[r2SCAN with HSE06 band edges] Ca11Al14O32 (space group C2), Cl on O's site, site 4c at 0.22 0.3 0.63, in the growth that favours it most (remark: further charges may be stable): formation energy with the Fermi level at midgap = 0.08 eV
[HSE06] YAM (YAM), (110) facet, O (out of 3 O) termination above Y, 2 O (out of 3 O) and O, from the bulk band edges: VBM depth below vacuum = 6.95 eV